- BaMgCd4P4 [P-3m1]: r²SCAN atomic volume 23.1 Å³/atom
- Cu4 Dy1 In3 O8 [R-3m, No. 166], temperature: 300, grain: 50: Boltzmann equation in the hybrid HSE06 mean relative phonon linewidth at 300 K (BTE, HSE06) 1.40 %, isotropically averaged κph for 50 nm grains at 300 K at the HSE06 level 6.2 W/(m K)
- As1 Cd2 Sb3 Sn2 [C2, No. 5]: HSE06+D3 calculated lowest direct bandgap 0.35 eV, calculated Eg^SOC 0.16 eV, ρ_calc 5.95 g cm⁻³, energy above the convex hull of competing phases 36 meV/atom
- Ag3PSe4 [C2]: r2SCAN+rVV10 ρ_calc 5.89 g cm⁻³, energy above the convex hull of competing phases 22 meV/atom, cohesive energy per atom 3.11 eV/atom
- C3 Nb2 Ti1 [I41/amd, No. 141]: r²SCAN calculated band gap 0.00 eV
- LaTiRuO6 [P6322]: r2SCAN+U atomic volume 13.3 Å³/atom
- Cu2 Se2 Tl1 [I4/mmm, No. 139], (001)-oriented surface: r²SCAN E_surf 0.21 J m⁻²
- Bi4 La2 Sb2 Sc3 Th1 [C2/m, No. 12]: r²SCAN ρ_calc 7.74 g cm⁻³, energy above the convex hull of competing phases 32 meV/atom, cohesive energy per atom 4.41 eV/atom, density of states at the Fermi level 0.25 per eV per atom
- Al2 Ga2 Os1 Ru1 [P4/mmm, No. 123]: r²SCAN ΔEf -0.50 eV/atom
- Al10 C10 Ca4 Mg1 [P3m1, No. 156]: r²SCAN atomic volume 12.6 Å³/atom
- 2H-tungsten telluride [P63/mmc, No. 194], temperature: 900, carriers: electrons, doping: 19: r²SCAN n-type power factor anisotropy at 900 K (AMSET, best-axis peak over worst-axis value at the same doping) 4.3, maximum figure of merit zT under electron doping at 900 K using an assumed lattice thermal conductivity 4.14, conduction-band deformation potential 2.2 eV, high-frequency dielectric constant used as input to AMSET 14.4
- C40 niobium disilicide, (10-12)-oriented surface: PBEsol work function φ 4.79 eV; vs experiment: NbSi2 (P6222): work function = 4.19 eV (298 K)
- C5 Hf4 Sc1 [I4/m, No. 87]: r²SCAN ρ_calc 10.87 g cm⁻³, energy above the convex hull of competing phases 32 meV/atom, cohesive energy per atom 7.75 eV/atom, density of states at the Fermi level 0.25 per eV per atom
- C10 Cs6 K4 Pd3 Pt2 [P1, No. 1], temperature: 300: r²SCAN lattice contribution to the thermal conductivity at 300 K, maximized over direction (Boltzmann equation, r2SCAN functional) 5.97 W/(m K), directionally averaged lattice thermal conductivity κl at 300 K for a monoisotopic composition (Peierls–Boltzmann equation, r2SCAN) 2.37 W/(m K), τ_4ph⁻¹/τ_tot⁻¹ for heat-carrying modes (r2SCAN-BTE, T = 300 K) 20.0 %, r2SCAN BTE mean free path Λ50 at 50% thermal conductivity accumulation at 300 K 14.9 nm, κL along a at 300 K (BTE, r2SCAN) 3.12 W/(m K), b-axis lattice thermal conductivity at 300 K from the Boltzmann transport equation with r2SCAN 3.18 W/(m K)
- CoMoTeO6 [P21212]: r2SCAN+U+rVV10 calculated lowest direct bandgap 3.00 eV, calculated Eg^SOC 2.70 eV
- Se6 Si2 Sn1 Zr1 [P312, No. 149]: r2SCAN+rVV10 sliding energy barrier 1.63 meV/Å², sliding barrier ΔE_slide (larger value if there are two inequivalent gaps) 1.63 meV/Å²
- selenium(IV) oxide [P212121, No. 19], (210)-oriented surface: r2SCAN+rVV10 E_surf 0.30 J m⁻²
- Ge1 Ni1 Pr1 [Pnma, No. 62]: r²SCAN Drude plasma frequency calculated with r2SCAN 2.87 eV, r2SCAN resistivity of a square wire of width 8 nm at 300 K 112.3 μΩ-cm, r2SCAN electron-phonon resistivity at 77 K in the Ziman approximation 24.37 μΩ-cm, Drude transport lifetime τtr at T = 300 K 4.8 fs, phonon-limited (1/ρ)(dρ/dT) at T = 300 K from r2SCAN 0.347 % per K, r2SCAN electrical resistivity anisotropy ratio (max/min) 1.44
- Mn4 N5 Zn1 [I4/m, No. 87], (110)-oriented surface: r²SCAN work function φ 4.03 eV
- Cu1 Ge1 Ir3 Na1 Sb2 Sn1 Ta3 [R3m, No. 160]: r²SCAN atomic volume 19.5 Å³/atom
- Al3 Au4 [I4/mmm, No. 139]: r²SCAN bulk modulus 129 GPa
- Ga6 Li1 O18 Sr6 Ta1 [R-3, No. 148]: r²SCAN ΔEf -2.63 eV/atom
- Lu1 Sb1 Te3 [R-3m, No. 166], temperature: 600, bands: hse06, carriers: holes, doping: 19: AMSET without the carriers' screening of phonons (r2SCAN's bands fitted to HSE06's, with spin-orbit coupling) hole mobility at 600 K (AMSET) 8 cm2/V·s, AMSET-calculated p-type mobility at 600 K along the axis with the second-highest mobility 11 cm2/V·s, Fröhlich scattering fraction for holes in the impurity-free crystal at 600 K 90 %, inverse hole lifetime due to polar phonons in the impurity-free crystal at 600 K 214.0 per ps, hole mobility at p = 10¹⁹ cm⁻³ and 600 K (AMSET) 8 cm2/V·s, AMSET electrical conductivity at 600 K for a hole concentration of 10¹⁹ cm⁻³ 13 S/cm
- Hf1 Mo6 Nb5 [P4/mmm, No. 123]: linear response in r2SCAN electron-phonon coupling constant λ 0.67